Al diffusion along the Σ7 (111) twist grain boundary in fcc Cu; PBEsol (remark: the same calculation in r2SCAN missed its lab check); Al–V pair migration energy along [32̄1̄] (Cu sites) 0.97 eV; Al–V pair migration energy along [145̄] (Cu sites) 0.99 eV